Crystal, Symmetry, Method, Elastic stiffness coefficient c44 [GPa], Poisson's ratio (Voigt–Reuss–Hill average), Calculated Vickers hardness (empirical relation) [GPa], "Speed of sound (longitudinal, polycrystalline) [km s⁻¹]", S-wave velocity of the polycrystalline material [km s⁻¹], ΘD (elastic) [K]
SnGe4C, "P3m1, no. 156", PET-OMat-S (machine-learned potential), 28.85, 0.303, 4.069, 4.221, 2.245, 267.3